Compound; Symmetry; System; Method; Remark; Formation enthalpy [eV per atom]; measured
AsIr₄Sb₃Te₄; P1; -; LDA; doubtful: it includes the strain energy of another functional's geometry; -0.29; -
Fe₃MnNi₄; I4/mmm; -; HSE06; doubtful: it includes the strain energy of another functional's geometry; -0.08; -
Cd₆O₅S; R3; -; PBEsol; -; -0.93; -
MgMnPd₆; I4mm; -; PET-OMat-S (machine-learned potential); -; -0.36; -
Cs₂O₄RbTc; I4̄2m; -; vdW-DF2; doubtful: it includes the strain energy of another functional's geometry; -1.89; -
AgInSe2; R-3m; -; LDA; doubtful: it includes the strain energy of another functional's geometry; -0.29; AgInSe2 (I-42d): formation enthalpy -241.8 kJ/mol
PdPt₂Se₆; P3̄1m; 2D sheet, layer count 1; rev-vdW-DF2; -; -0.23; -
Cl₂HgO₂Pb₂; C2/m; -; PBEsol; -; -1.03; -